Calculations on hydroxylated monoclinic ZrO2(001), with 7.5 bridging OH per nm², after replacing 3.7 OH per nm² by Br (1.07 nm² surface cell) with r²SCAN+rVV10 (remark: from a provisional projection) yield a pre-modification mean ICOHP of the back bonds to O that survive, at surface Zr that becomes bonded to 1 added Br of -4.33 eV and a mean ICOHP of the intact Zr–O back bonds after modification, for surface Zr bonded to 1 added Br of -4.66 eV.